Computed values

## gamma-tellurium dioxide, +4.5% shear strain between [010] and [100]
optB88-vdW results
mean electron effective mass: 0.72 m_e

## Cl₂HNa [Pnnm], +4.5% uniaxial strain along [010], other dimensions held
HSE06 results
mean electron effective mass: 0.43 m_e

## HgNa₂S₃SeSi [Cm]
PBEsol results
mean electron effective mass: 0.21 m_e

## C4H6N4O3S2 [P-1], at 1 GPa
LDA results
mean electron effective mass: 2.92 m_e

## stannite-type CuInMn₂Se₄, +1% uniaxial strain along [110], other dimensions held
HSE06 results
mean electron effective mass: 0.20 m_e

## MgGe2Sn2O5 [Cm], on the lattice of MgCd2Sn2O5
HISS results
remark: doubtful: a control may not isolate what it is meant to, or may not be quite as described
mean electron effective mass: 0.55 m_e

## Na₃SSe₃V [R3m]
HSE12s results
mean electron effective mass: 2.86 m_e

## Ge₄O₇S [R3]
r²SCAN results
mean electron effective mass: 0.27 m_e

## Kr (krypton) [P6₃/mmc], at 1.5 GPa
HSE06+D3 results
mean electron effective mass: 0.42 m_e
measured: Kr (solid, Fm-3m) at ambient pressure: electron mass 0.5 m_e (from Wannier series of methyl iodide impurity, impurity absorption spectra)

## Mg2CdZnTe4 [I-42m]
r²SCAN results
mean electron effective mass: 0.16 m_e

## CsF (cesium fluoride) [Fm3̄m], on the lattice of TlF
r²SCAN results
mean electron effective mass: 0.51 m_e

## ordered CuI₀.₇₅Cl₀.₂₅ [P4̄3m], -1% biaxial strain in the (001) plane
PBEsol results
mean electron effective mass: 0.16 m_e

## Mg₂O₈Si₂Sn [C2/m], on the lattice of Mg2SnGe2O8
r²SCAN results
mean electron effective mass: 0.38 m_e

## Ba₂O₆SnTi [P4/mmm], +1.8% shear strain between [001] and [110]
PBEsol+U results
mean electron effective mass: 0.40 m_e

## CClSb [I4mm]
r2SCAN+D3(BJ) results
mean electron effective mass: 0.97 m_e

## ordered K₁.₅Rb₁.₅H₂F [C2]
r2SCAN+D4+SOC results
mean electron effective mass: 0.65 m_e

## O₈Sb₂Sr₃ [R3̄m], +2% biaxial strain in the (0001) plane, other dimensions held
PBEsol results
mean electron effective mass: 0.36 m_e

## CsAs4N3O6 [P6/mmm], +5.4% shear strain between [1-100] and [11-20]
GAM results
mean electron effective mass: 0.46 m_e

## Mo3WTe8 [Imm2]
rev-vdW-DF2 results
remark: doubtful
mean electron effective mass: 0.48 m_e

## C₄H₁₀N₂O₄ [Pccn]
rVV10 results
mean electron effective mass: 3.31 m_e

## ordered Sn₀.₂₅Ge₀.₇₅O₂ [C2/m], -2% uniaxial strain along [100]
PBEsol results
mean electron effective mass: 0.21 m_e

## Ga7AlN8 [Cm], at 4 GPa
PBEsol results
mean electron effective mass: 0.20 m_e

## Mg6S5Se [C222]
PBEsol results
mean electron effective mass: 0.24 m_e

## C₂₀H₁₀N₂ [P1̄], at 3 GPa
LDA results
mean electron effective mass: 2.10 m_e

## Ba₂CdSb₂ [Cmc2₁]
r²SCAN results
mean electron effective mass: 0.20 m_e

## InGaZnO₄ (IGZO) [R3m]
r²SCAN results
mean electron effective mass: 0.22 m_e
measured: InGaZnO4 (amorphous): electron mass 0.34 m_e

## ordered Ga₀.₇₅Al₀.₂₅Se₀.₆₂₅S₀.₃₇₅ [P3m1]
LDA results
mean electron effective mass: 0.60 m_e

## Ba2Cl3Br [P-3m1]
vdW-DF3-opt1 results
mean electron effective mass: 0.44 m_e

## Bi₄S₇Sn [Cm]
LDA results
mean electron effective mass: 0.27 m_e

## antifluorite dimagnesium carbide, -2.25% biaxial strain in the (001) plane
HSE06 results
mean electron effective mass: 0.26 m_e

## CNRb [Pmmn]
r²SCAN results
mean electron effective mass: 1.18 m_e

## C₁₄H₈Se₂ [Pbca]
r2SCAN+rVV10 results
mean electron effective mass: 2.43 m_e